Au3NbTe4 in P-43m, As substituting for Te, 1 in 16
functional: DFT-LDA
remark: doubtful: it includes the strain energy of another functional's geometry
substitution energy E_sub: 0.6 eV

Ta5Au in Cmmm
functional: PET-MAD-S 1.6 (machine-learned potential)
Voigt–Reuss–Hill shear modulus: 68.86 GPa
aggregate Young's modulus Y (VRH): 182.0 GPa
νH: 0.321
polycrystalline longitudinal sound velocity: 3.904 km s⁻¹
transverse elastic wave velocity in the polycrystal: 2.003 km s⁻¹
Debye temperature from elastic constants: 256.0 K

ScTiIr in No. 62, (001) surface plane, 7.7 Å slab
functional: MACE-MPA-0 (machine-learned potential)
surface energy: 1.6 J/m2

Mn2Fe2Co in Cm
functional: HSE06 hybrid DFT
density of electronic states g(E) within roughly 0.4 eV on either side of the Fermi level: 0.940 states/eV per atom

In₄Al₃P₂As₅ in No. 1, Sn_As (site 2 of 5), 1 out of 10
functional: r²SCAN+D3(BJ)-ATM
remark: doubtful
substitution energy E_sub: 1.9 eV

NiAs-type IrSb, (112̄0) surface plane, 12.0 Å slab
functional: r2SCAN meta-GGA
work function Φ: 5.0 eV

Ag₆BiAsO₈ in No. 146
functional: WC
remark: doubtful: it includes the strain energy of another functional's geometry
mixing energy relative to Ag₃AsO₄ and Ag₃BiO₄ in the R3c structure: 44.16 meV/atom

NiAs-type ScTe in P63/mmc, (11-20) surface, 18.2 Å film
functional: DFT (PBEsol)
work function Φ: 3.4 eV

V₅BGe₃ in No. 193, Al_B, 1 out of 4
functional: DFT-LDA
density of electronic states g(E) within roughly 0.4 eV on either side of the Fermi level: 0.770 states/eV per atom

ScTaRuIr in No. 216, neutral Ru_Sc, periodic cell with 32 atoms
functional: DFT-LDA
density of electronic states g(E) within roughly 0.4 eV on either side of the Fermi level: 0.717 states/eV per atom

Mg2CdZnS4 in Cm, (010) surface, 6.0 Å film
functional: HSE06 hybrid DFT
CBM depth below vacuum: 3.0 eV

BaCu8P4 in P-1, Zn substituting for Cu (11-fold site), 1 in 16
functional: DFT (PBEsol)
substitution energy E_sub: 0.1 eV

Al₇P₂AsSb₄ in No. 160
functional: rev-vdW-DF2
calculated largest gap near EF: 0.399 eV
calculated ε(lowest unoccupied) − ε(highest occupied): 0.399 eV

WCo₂Pt in No. 119, (100) surface plane, 3.7 Å slab
functional: PBEsol+SOC
remark: doubtful: the result may owe much to the strain of another method's geometry
maximum local spin moment: 1.637 Bohr magnetons

Mg₂Cd₄Se₂S₃Te in No. 8
functional: PET-OMAD-S (machine-learned potential)
bulk modulus B0: 51 GPa

Ru2BiO6 in P-31m, neutral O vacancy, 27-atom cell
functional: HISS
density of electronic states g(E) within roughly 0.4 eV on either side of the Fermi level: 0.242 states/eV per atom

Nb₄Mn₅Al in No. 123, (110) surface plane, 6.4 Å slab
functional: r2SCAN meta-GGA
magnetization M: 0.8 μB/atom

TaFeTe₂ in No. 156, free-standing 2D crystal, 3-layer
functional: r²SCAN+D3(BJ)
density of electronic states g(E) within roughly 0.2 eV on either side of the Fermi level: 0.213 states/eV per atom
near-EF spin polarization: -84.55 %
maximum local spin moment: 1.470 Bohr magnetons

Hf3Ti2Se10 in P-3m1, Cl substituting for Se (site 3 of 5), 1 in 30
functional: r²SCAN+D3(BJ)-ATM
remark: doubtful: it includes the strain energy of another functional's geometry
substitution energy E_sub: -0.5 eV

TaRh in No. 129, (001) surface plane, 11.9 Å slab
functional: HSE06 hybrid DFT
work function Φ: 3.5 eV

In6HgTe4 in P-1, (110) surface, 8.1 Å film
functional: r2SCAN meta-GGA
calculated Eg^dir: 0.789 eV

AgAu3Cu2Ga4 in Amm2
functional: HSE06 hybrid DFT
remark: doubtful: it includes the strain energy of another functional's geometry
mixing energy relative to Ag₂CuGa₂ and Au₂CuGa₂ in the I4mm structure: -3.320 meV/atom

Hg₂Zn₃S₃Se₂ in No. 160, I_Se (site 1 of 2), 1 out of 8
functional: HSE06 hybrid DFT
calculated largest gap near EF: 0.527 eV
calculated ε(lowest unoccupied) − ε(highest occupied): 0.000 eV

YCuS₂ in No. 19, Sb_S (site 1 of 2), 1 out of 16
functional: vdW-DF-C09
remark: doubtful: it includes the strain energy of another functional's geometry
substitution energy E_sub: 3.7 eV